Computed values

Calculations on Sc$_2$In(AsO$_4$)$_3$ [Imma] with r²SCAN yield a shear modulus of 71 GPa and a Young's modulus of 186 GPa.
Calculations on Lu$_3$AgCu$_2$S$_6$ [P31m] with PBEsol yield a shear modulus of 30 GPa and a Young's modulus of 81 GPa.